First-principles data

crystal  symmetry  method  result
TcInI6  C2/m  r²SCAN+rVV10  heat of formation -0.4 eV atom⁻¹
SmPmK2Te4  P2/m  r²SCAN+rVV10  nearest-neighbour Sm–Te distance 3.15 Å; nearest-neighbour Pm–Te distance 3.16 Å; nearest-neighbour K–Te distance 3.48 Å